Computed values

formula & symmetry & theory & minimum distance from Nb to its nearest neighbors [Å] & maximum distance from Nb to its first-shell neighbors [Å] \\
\hline
NbMoSi$_4$ & C2/m & DFT (r2SCAN) & 2.669 & 2.673 \\
Ta$_3$Nb$_3$As$_3$Sb$_2$P & C2 & DFT (r2SCAN) & 2.597 & 2.744 \\
Nb$_{10}$SnPb & C2/m & DFT (r2SCAN) & 2.828 & 3.526 \\